Calculated properties

- Ru<sub>2</sub>CuAl<sub>2</sub>Ga [I4/mmm, tetragonal]: PET-OMat-S (machine-learned potential) (remark: without LO-TO splitting) top zone-centre optical mode 373 1/cm
- Sc<sub>4</sub>RuPd<sub>2</sub>Zn [R-3m, rhombohedral]: MACE-MPA-0 (machine-learned potential) (remark: without LO-TO splitting) top zone-centre optical mode 223 1/cm
- Zn2SnSe4 [I-42m]: PBEsol (remark: without LO-TO splitting) top zone-centre optical mode 228 1/cm
- Nb<sub>2</sub>AlMo [Fm-3m, cubic]: PBEsol (remark: without LO-TO splitting) top zone-centre optical mode 322 1/cm